Simulation summary

## orthorhombic Li2O3U in Cmmm, no. 65
r2SCAN+U results
V_zz at the Li nucleus: 0.193 ×10²¹ V/m²
EFG asymmetry parameter η at the Li site: 0.80
Li quadrupolar coupling magnitude: 0.187 MHz
highest pure quadrupole resonance frequency of lithium: 0.103 MHz

## monoclinic KO4Pu in C2/c, no. 15
r2SCAN+U results
V_zz at the K nucleus: 1.42 ×10²¹ V/m²
EFG asymmetry parameter η at the K site: 0.93
K quadrupolar coupling magnitude: 2.07 MHz
highest pure quadrupole resonance frequency of potassium: 1.18 MHz

## C12H15ClN2OS in P-1
r2SCAN+rVV10 results
V_zz at the O nucleus: -18.3 ×10²¹ V/m²
EFG asymmetry parameter η at the O site: 0.94
O quadrupolar coupling magnitude: 11.3 MHz
highest pure quadrupole resonance frequency of oxygen: 3.03 MHz
V_zz at the S nucleus: -21.9 ×10²¹ V/m²
EFG asymmetry parameter η at the S site: 0.72

## orthorhombic GeLiMnO4 in Imma, no. 74
r2SCAN+U results
V_zz at the Li nucleus: 0.083 ×10²¹ V/m²
EFG asymmetry parameter η at the Li site: 0.45
Li quadrupolar coupling magnitude: 0.081 MHz
highest pure quadrupole resonance frequency of lithium: 0.042 MHz
V_zz at the Mn nucleus: -3.29 ×10²¹ V/m²
EFG asymmetry parameter η at the Mn site: 0.91

## monoclinic Ba4GdO12Tc3 in C2/m, no. 12
r2SCAN results
V_zz at the Gd nucleus: -2.98 ×10²¹ V/m²
EFG asymmetry parameter η at the Gd site: 0.60
Gd quadrupolar coupling magnitude: 91.6 MHz
highest pure quadrupole resonance frequency of gadolinium: 48.5 MHz

## rhombohedral Cl2Li5N in R-3m, no. 166
r2SCAN results
V_zz at the N nucleus: 0.24 ×10²¹ V/m²
EFG asymmetry parameter η at the N site: 0.00
N quadrupolar coupling magnitude: 0.119 MHz
highest pure quadrupole resonance frequency of nitrogen: 0.089 MHz
V_zz at the Cl nucleus: 0.43 ×10²¹ V/m²
EFG asymmetry parameter η at the Cl site: 0.00

## orthorhombic MoO12P2Zr2 in Pbcn, no. 60
r2SCAN results
V_zz at the Zr nucleus: -5.31 ×10²¹ V/m²
EFG asymmetry parameter η at the Zr site: 0.20
Zr quadrupolar coupling magnitude: 22.6 MHz
highest pure quadrupole resonance frequency of zirconium: 6.73 MHz
V_zz at the Mo nucleus: 1.41 ×10²¹ V/m²
EFG asymmetry parameter η at the Mo site: 0.43

## hexagonal Ca3N3Rh in P63/m, no. 176
r2SCAN results
V_zz at the Ca nucleus: 5.62 ×10²¹ V/m²
EFG asymmetry parameter η at the Ca site: 0.61
Ca quadrupolar coupling magnitude: 5.55 MHz
highest pure quadrupole resonance frequency of calcium: 1.14 MHz
V_zz at the Rh nucleus: -17.9 ×10²¹ V/m²
EFG asymmetry parameter η at the Rh site: 0.00

## rhombohedral Ca2Sr2Zn3 in R-3m, no. 166
r2SCAN results
V_zz at the Sr nucleus: -1.56 ×10²¹ V/m²
EFG asymmetry parameter η at the Sr site: 0.00
Sr quadrupolar coupling magnitude: 11.5 MHz
highest pure quadrupole resonance frequency of strontium: 1.91 MHz
V_zz at the Ca nucleus: 1.63 ×10²¹ V/m²
EFG asymmetry parameter η at the Ca site: 0.00

## Na3YNp2S6 in C2/m
r2SCAN results
V_zz at the Y nucleus: 1.47 ×10²¹ V/m²
EFG asymmetry parameter η at the Y site: 0.11

## monoclinic GeTe2 in C2/c, no. 15
r2SCAN+rVV10 results
V_zz at the Ge nucleus: 1.05 ×10²¹ V/m²
EFG asymmetry parameter η at the Ge site: 0.03
Ge quadrupolar coupling magnitude: 4.98 MHz
highest pure quadrupole resonance frequency of germanium: 0.830 MHz
V_zz at the Te nucleus: -62.3 ×10²¹ V/m²
EFG asymmetry parameter η at the Te site: 0.38

## ZrCr3Ge2 in P63/mmc
r2SCAN results
V_zz at the Zr nucleus: -4.23 ×10²¹ V/m²
EFG asymmetry parameter η at the Zr site: 0.00
Zr quadrupolar coupling magnitude: 18.0 MHz
highest pure quadrupole resonance frequency of zirconium: 5.40 MHz
V_zz at the Ge nucleus: 4.94 ×10²¹ V/m²
EFG asymmetry parameter η at the Ge site: 0.00